First-principles data

Task: estimate the HSE result for an As dangling bond (backed by one As, one Ga and one In) with O in place of the As near the interface of Al2O3 on As-terminated In0.5Ga0.5As(001) (interface 1 (Al2O3 on the upper As-terminated In0.5Ga0.5As(001) face), 0.9 Å into the In0.5Ga0.5As) (remark: one site in one model; a metastable level; this method missed its lab check).
Answer: E(0/-1) − EV, with EV of In0.5Ga0.5As 0.47 eV